First-principles data

Formula & System & Method & Remark & Result \\
\hline
free pair of neutral fluorine and argon atoms & b = 0 trajectory on the lowest electronic state found, as a function of relative translational energy & scalar-relativistic PBE0 & not checked against measurements & r_min at 1000 eV 0.3591 angstrom; r_min at 3000 eV 0.2201 angstrom \\
free pair of neutral phosphorus and mercury atoms & b = 0 trajectory on the lowest electronic state found, as a function of relative translational energy & scalar-relativistic CCSD(T) & not checked against measurements & r_min at 1000 eV 0.594 angstrom \\
free pair of neutral yttrium and thallium atoms & b = 0 trajectory on the lowest electronic state found, as a function of relative translational energy & scalar-relativistic MP2 & not checked against measurements; lacks spin-orbit coupling, which matters here; less sure, as one determinant describes the pair poorly & r_min at 1 eV 2.307 angstrom; r_min at 3 eV 2.135 angstrom \\
an isolated pair of neutral N and Re atoms & lowest electronic state found, head-on collision, by centre-of-mass energy & scalar-relativistic CCSD(T) & not checked against measurements; lacks spin-orbit coupling, which matters here & r_min at 1 eV 1.312 angstrom; r_min at 3 eV 1.276 angstrom; r_min at 10 eV 1.188 angstrom; r_min at 30 eV 1.048 angstrom; r_min at 100 eV 0.851 angstrom \\
free pair of neutral aluminum and xenon atoms & b = 0 trajectory on the lowest electronic state found, as a function of relative translational energy & scalar-relativistic ωB97M-V & not checked against measurements & r_min at 1 eV 2.498 angstrom; r_min at 3 eV 2.154 angstrom; r_min at 10 eV 1.782 angstrom; r_min at 30 eV 1.453 angstrom; r_min at 100 eV 1.084 angstrom; r_min at 300 eV 0.803 angstrom \\
free pair of neutral gallium and rhenium atoms & b = 0 trajectory on the lowest electronic state found, as a function of relative translational energy & scalar-relativistic CCSD(T) & not checked against measurements; lacks spin-orbit coupling, which matters here & r_min at 1 eV 1.968 angstrom; r_min at 3 eV 1.838 angstrom; r_min at 10 eV 1.631 angstrom; r_min at 100 eV 1.123 angstrom \\
free pair of neutral molybdenum and tin atoms & b = 0 trajectory on the lowest electronic state found, as a function of relative translational energy & scalar-relativistic LDA & not checked against measurements & r_min at 1000 eV 0.700 angstrom; r_min at 3000 eV 0.500 angstrom \\
an isolated pair of neutral Y and Re atoms & lowest electronic state found, head-on collision, by centre-of-mass energy & scalar-relativistic Hartree-Fock & not checked against measurements; lacks spin-orbit coupling, which matters here & r_min at 3 eV 2.026 angstrom; r_min at 10 eV 1.703 angstrom; r_min at 30 eV 1.446 angstrom; r_min at 100 eV 1.178 angstrom \\
free pair of neutral zinc and lanthanum atoms & b = 0 trajectory on the lowest electronic state found, as a function of relative translational energy & scalar-relativistic CCSD(T) & not checked against measurements; less sure, as one determinant describes the pair poorly & r_min at 1 eV 2.336 angstrom; r_min at 3 eV 2.081 angstrom \\
free pair of neutral selenium and tellurium atoms & b = 0 trajectory on the lowest electronic state found, as a function of relative translational energy & scalar-relativistic r²SCAN & not checked against measurements & r_min at 1000 eV 0.673 angstrom; r_min at 3000 eV 0.4742 angstrom \\
free pair of neutral chlorine and selenium atoms & b = 0 trajectory on the lowest electronic state found, as a function of relative translational energy & scalar-relativistic Hartree-Fock & not checked against measurements & r_min at 1000 eV 0.522 angstrom; r_min at 3000 eV 0.3465 angstrom \\
free pair of neutral selenium and yttrium atoms & b = 0 trajectory on the lowest electronic state found, as a function of relative translational energy & scalar-relativistic ωB97M-V & not checked against measurements & r_min at 1000 eV 0.622 angstrom; r_min at 3000 eV 0.441 angstrom \\
free pair of neutral helium and antimony atoms & b = 0 trajectory on the lowest electronic state found, as a function of relative translational energy & scalar-relativistic LDA & not checked against measurements & r_min at 1000 eV 0.2851 angstrom; r_min at 3000 eV 0.1623 angstrom \\
free pair of neutral calcium and cesium atoms & b = 0 trajectory on the lowest electronic state found, as a function of relative translational energy & scalar-relativistic ωB97M-V & not checked against measurements & r_min at 1000 eV 0.611 angstrom; r_min at 3000 eV 0.4207 angstrom \\
free pair of neutral nitrogen and molybdenum atoms & b = 0 trajectory on the lowest electronic state found, as a function of relative translational energy & scalar-relativistic CCSD(T) & not checked against measurements & r_min at 1 eV 1.280 angstrom; r_min at 3 eV 1.242 angstrom; r_min at 10 eV 1.149 angstrom; r_min at 30 eV 1.009 angstrom; r_min at 100 eV 0.818 angstrom; r_min at 300 eV 0.628 angstrom \\
free pair of neutral yttrium and lanthanum atoms & b = 0 trajectory on the lowest electronic state found, as a function of relative translational energy & scalar-relativistic CCSD(T) & not checked against measurements & r_min at 1000 eV 0.707 angstrom \\
free pair of neutral aluminum and strontium atoms & b = 0 trajectory on the lowest electronic state found, as a function of relative translational energy & scalar-relativistic r²SCAN & not checked against measurements & r_min at 1000 eV 0.505 angstrom; r_min at 3000 eV 0.3294 angstrom \\
free pair of neutral helium and cadmium atoms & b = 0 trajectory on the lowest electronic state found, as a function of relative translational energy & scalar-relativistic CCSD(T) & not checked against measurements & r_min at 1 eV 1.954 angstrom; r_min at 3 eV 1.559 angstrom; r_min at 10 eV 1.200 angstrom; r_min at 30 eV 0.925 angstrom; r_min at 100 eV 0.649 angstrom; r_min at 300 eV 0.4484 angstrom \\
free pair of neutral arsenic and tin atoms & b = 0 trajectory on the lowest electronic state found, as a function of relative translational energy & scalar-relativistic r²SCAN & not checked against measurements & r_min at 1 eV 1.866 angstrom; r_min at 3 eV 1.786 angstrom; r_min at 10 eV 1.620 angstrom; r_min at 30 eV 1.401 angstrom; r_min at 100 eV 1.130 angstrom; r_min at 300 eV 0.899 angstrom \\
free pair of neutral sodium and gold atoms & b = 0 trajectory on the lowest electronic state found, as a function of relative translational energy & scalar-relativistic PBE0 & not checked against measurements & r_min at 1000 eV 0.543 angstrom; r_min at 3000 eV 0.3736 angstrom \\
an isolated pair of neutral K and Ru atoms & lowest electronic state found, head-on collision, by centre-of-mass energy & scalar-relativistic Hartree-Fock & not checked against measurements & r_min at 1000 eV 0.572 angstrom; r_min at 3000 eV 0.3909 angstrom \\
free pair of neutral phosphorus and yttrium atoms & b = 0 trajectory on the lowest electronic state found, as a function of relative translational energy & scalar-relativistic CCSD(T) & not checked against measurements; less sure, as one determinant describes the pair poorly & r_min at 30 eV 1.319 angstrom \\
an isolated pair of neutral Li and Ru atoms & lowest electronic state found, head-on collision, by centre-of-mass energy & scalar-relativistic ωB97M-V & not checked against measurements & r_min at 1000 eV 0.3198 angstrom; r_min at 3000 eV 0.1861 angstrom \\
free pair of neutral helium and scandium atoms & b = 0 trajectory on the lowest electronic state found, as a function of relative translational energy & scalar-relativistic MP2 & not checked against measurements & r_min at 1000 eV 0.2064 angstrom; r_min at 3000 eV 0.1055 angstrom \\
an isolated pair of neutral H and Os atoms & lowest electronic state found, head-on collision, by centre-of-mass energy & scalar-relativistic LDA & not checked against measurements & r_min at 300 eV 0.3717 angstrom; r_min at 1000 eV 0.2237 angstrom; r_min at 3000 eV 0.130 angstrom \\
an isolated pair of neutral Nb and Sn atoms & lowest electronic state found, head-on collision, by centre-of-mass energy & scalar-relativistic PBE0 & not checked against measurements & r_min at 1000 eV 0.700 angstrom; r_min at 3000 eV 0.4973 angstrom \\